First-principles data

Q: What does HSE give for a Ge monovacancy in the vicinity of the Si0.75Ge0.25(110)/SiO2 interface with Si0.75Ge0.25 epitaxially strained to Si (2.9 Å deep in Si0.75Ge0.25 from interface 1, site coordinated by 1 Ge and 3 Si) (remark: one site in one model; one charge is only metastable; the defect moves or rebonds away from this site; not converged with the cell's size; this method missed its lab check)?
A: The E(+2/0) − E_V, with E_V of Si0.75Ge0.25 is -0.18 eV, the trap depth below the Si0.75Ge0.25 conduction band edge, +2/0 transition is 1.07 eV, the defect level (+2/0) above E_V of a-SiO2 is 3.64 eV, the E_C − E_t (+2/0, a-SiO2) is 3.83 eV, the E(-2/-3) − E_V, with E_V of Si0.75Ge0.25 is 1.26 eV and the trap depth below the Si0.75Ge0.25 conduction band edge, -2/-3 transition is -0.36 eV.

Q: What does TASK give for a Si vacancy close to the interface between pseudomorphic Si and the underlying Si0.75Ge0.25(001) (2.1 Å from interface 1 on the Si0.75Ge0.25 side, site with 4 Si neighbors) (remark: one site in one model; a nearby site is lower; a lower state of another sort isn't counted; the same calculation in HSE06 missed its lab check)?
A: The E(0/-1) − E_V, with E_V of Si0.75Ge0.25 is 0.40 eV and the E(-1/-2) − E_V, with E_V of Si0.75Ge0.25 is 0.44 eV.

Task: estimate the HISS result for a Si vacancy near the interface of HfO2/SiO2 on Si0.75Ge0.25(001) strained to Si (4.5 Å into the Si0.75Ge0.25 from interface 4, the lower (001) face of Si0.75Ge0.25 against SiO2, at a site bonded to 1 Ge + 3 Si) (remark: one site in one model; includes a wider rearrangement of the stack; not converged with the cell's size; the same calculation in HSE06 missed its lab check).
Answer: E(+1/0) − E_V, with E_V of Si0.75Ge0.25 0.20 eV, E(0/-1) − E_V, with E_V of Si0.75Ge0.25 0.53 eV and E(-1/-2) − E_V, with E_V of Si0.75Ge0.25 1.06 eV